Calculated properties

Task: estimate the transition-state theory on r2SCAN+rVV10 (no better than guessing on published processes) result for the initial uptake of MoO2Cl2 after the inhibitor aniline (100 Pa; a layer with a one-molecule gap in each cell wherever it stays) on bare Mo(110) versus dried amorphous SiO2, with strained, exposed Si and 1.4 free OH per nm² (precursor at 10 Pa) (remark: this method missed its lab check on sticking probabilities; first steps on ideal surfaces, not a film's selectivity; one patch of a glass that a learned potential made; the limits are for a further step that takes 1 s or no time; the slab has a lower form; this approach missed its lab check on selectivity; uptake on Mo(110) may be too high; uptake on dried SiO2 is rough).
Answer: lower limit of log10 of the uptake rate on Mo(110) over that on dried SiO2 (250 °C) 0.0 and upper limit of log10 of the uptake rate on Mo(110) over that on dried SiO2 (250 °C) 1.2